{"formula": "amorphous InGaZnO4", "case": "O atom (bonded to 1 In, 1 Ga and 1 Zn; 2.95 Å from the defect) at interstitial H (charge +1; as a hydroxyl; nearest metals Zn at 2.3 Å, Zn at 2.4 Å, Zn at 2.5 Å, In at 2.5 Å and In at 2.7 Å)", "xc": "LAK on r²SCAN geometries", "remark": "such values missed their lab check; a learned potential made the glass", "¹⁷O NMR quadrupolar coupling parameter C_Q [MHz]": 4.06}
{"formula": "a-InGaO (In:Ga = 3:1)", "case": "O atom (bonded to 4 In at 2.09 to 2.32 Å), defect-free, quenched sample 4", "xc": "LAK on r²SCAN geometries", "remark": "such values missed their lab check; a learned potential made the glass", "¹⁷O NMR quadrupolar coupling parameter C_Q [MHz]": 3.16}
{"formula": "a-Ga2O3", "case": "O atom (bonded to 3 Ga; 2.72 Å from the defect) at interstitial H (charge +1; as a hydroxyl; nearest metals Ga at 2.4 Å, Ga at 2.6 Å, Ga at 2.6 Å, Ga at 3.1 Å and Ga at 3.4 Å)", "xc": "r2SCAN", "remark": "such values missed their lab check; a learned potential made the glass; includes a lasting rearrangement of the glass", "¹⁷O NMR quadrupolar coupling parameter C_Q [MHz]": 5.78, "EFG tensor asymmetry": 0.13}
{"formula": "a-In–Ga–Zn–O with cation ratio In:Ga:Zn = 3:1:2", "case": "O atom (bonded to 2 In and 2 Zn; 2.78 Å from the defect) at an O vacancy (charge +2; the missing O was bonded to 1 In, 1 Ga and 2 Zn; nearest metals Zn at 2.0 Å, Zn at 2.3 Å, In at 2.6 Å, Ga at 2.6 Å and In at 3.3 Å)", "xc": "r2SCAN", "remark": "such values missed their lab check; a learned potential made the glass", "¹⁷O NMR quadrupolar coupling parameter C_Q [MHz]": -2.37, "EFG tensor asymmetry": 0.88}
{"formula": "amorphous In-Ga-Zn oxide (In:Ga:Zn = 1:3:2)", "case": "O atom (bonded to 2 Ga and 1 Zn; to 1 In and 2 Ga without the defect; 3.53 Å from the defect) at interstitial H (charge -1; as a hydroxyl; nearest metals Ga at 2.4 Å, Zn at 2.6 Å, In at 3.0 Å, Ga at 3.1 Å and Zn at 3.3 Å)", "xc": "LAK on r²SCAN geometries", "remark": "such values missed their lab check; a learned potential made the glass; metals trap two of the electrons, and in HSE06 such forms are almost never as stable as charge +1; includes a lasting rearrangement of the glass", "¹⁷O NMR quadrupolar coupling parameter C_Q [MHz]": 5.22}
{"formula": "a-In–Ga–Zn–O with cation ratio In:Ga:Zn = 10:1:1", "case": "O atom (bonded to 4 In; 2.92 Å from the defect) (the higher in coupling of 2 such) at an O vacancy holding two H (charge +2; as one H on metal and a hydroxyl; the missing O was bonded to 4 In; nearest metals In at 2.1 Å, In at 2.2 Å, In at 2.3 Å, In at 2.3 Å and In at 3.4 Å)", "xc": "HSE06 on r²SCAN geometries", "remark": "such values missed their lab check; a learned potential made the glass", "¹⁷O NMR quadrupolar coupling parameter C_Q [MHz]": 2.01}
{"formula": "amorphous In-Ga-Zn oxide (In:Ga:Zn = 4:2:3)", "case": "O atom (neighbours Ga at 1.86 Å (which has 4 O), Zn at 1.92 Å (4 O), Zn at 2.05 Å (5 O); 2.64 Å from the defect) at an O vacancy holding one H (charge -1; as H on metal; the missing O was bonded to 1 In, 1 Ga and 1 Zn; nearest metals Zn at 1.8 Å, In at 1.8 Å, In at 2.8 Å, In at 2.9 Å and Ga at 3.1 Å)", "xc": "r2SCAN", "remark": "such values missed their lab check; a learned potential made the glass; metals trap two of the electrons, and in HSE06 such forms are almost never as stable as charge +1; the sign means little, as η is near 1", "¹⁷O NMR quadrupolar coupling parameter C_Q [MHz]": 5.37, "EFG tensor asymmetry": 0.89}
{"formula": "a-In–Ga–Zn–O with cation ratio In:Ga:Zn = 2:1:1", "case": "O atom (bonded to 1 In, 1 Ga and 1 Zn; to 2 In, 1 Ga and 1 Zn without the defect; 3.20 Å from the defect) at an O vacancy (charge 0; the missing O was bonded to 3 In and 1 Zn; nearest metals In at 1.8 Å, In at 2.0 Å, Zn at 2.1 Å, In at 2.6 Å and Ga at 3.3 Å)", "xc": "HSE06 on r²SCAN geometries", "remark": "such values missed their lab check; a learned potential made the glass", "¹⁷O NMR quadrupolar coupling parameter C_Q [MHz]": -3.59}
{"formula": "amorphous In-Ga-Zn oxide (In:Ga:Zn = 5:1:3)", "case": "O atom (bonded to 2 In and 2 Zn; 3.95 Å from the defect) at interstitial H (charge -1; as a hydroxyl; nearest metals Ga at 2.4 Å, Ga at 2.5 Å, In at 2.6 Å, Zn at 3.0 Å and In at 3.1 Å)", "xc": "HSE06 on r²SCAN geometries", "remark": "such values missed their lab check; a learned potential made the glass; it may ionize in a larger cell; metals trap two of the electrons, and in HSE06 such forms are almost never as stable as charge +1; includes a lasting rearrangement of the glass", "¹⁷O NMR quadrupolar coupling parameter C_Q [MHz]": -2.56}
{"formula": "a-In–Ga–Zn–O with cation ratio In:Ga:Zn = 1:2:1", "case": "O atom (neighbours Ga at 1.87 Å (which has 5 O), Zn at 1.97 Å (3 O), Zn at 2.04 Å (4 O), In at 2.40 Å (6 O); 2.4 Å from the defect) at an O vacancy (charge 0; the missing O was bonded to 1 Ga and 3 Zn; nearest metals Zn at 1.5 Å, Zn at 1.6 Å, Zn at 1.6 Å, Ga at 2.7 Å and In at 3.5 Å)", "xc": "HSE06 on r²SCAN geometries", "remark": "such values missed their lab check; a learned potential made the glass", "¹⁷O NMR quadrupolar coupling parameter C_Q [MHz]": 2.86, "EFG tensor asymmetry": 0.30}
{"formula": "a-In–Ga–Zn–O with cation ratio In:Ga:Zn = 2:1:2", "case": "O atom (neighbours Zn at 1.97 Å (which has 4 O), In at 2.11 Å (6 O), In at 2.22 Å (5 O), In at 2.34 Å (6 O); 2.72 Å from the defect) at an O vacancy holding one H (charge +1; as H on metal; the missing O was bonded to 2 In and 2 Zn; nearest metals Zn at 1.8 Å, Zn at 1.9 Å, In at 2.2 Å, In at 2.6 Å and Ga at 3.4 Å)", "xc": "HSE06 on r²SCAN geometries", "remark": "such values missed their lab check; a learned potential made the glass; the sign means little, as η is near 1", "¹⁷O NMR quadrupolar coupling parameter C_Q [MHz]": -1.78, "EFG tensor asymmetry": 0.79}
{"formula": "amorphous In-Ga oxide (In:Ga = 1:1)", "case": "O atom (bonded to 2 In and 2 Ga at 2.00 to 2.21 Å), defect-free, quenched sample 2", "xc": "r²SCAN with semicore states", "remark": "such values missed their lab check; a learned potential made the glass; the sign means little, as η is near 1", "¹⁷O NMR quadrupolar coupling parameter C_Q [MHz]": 2.46}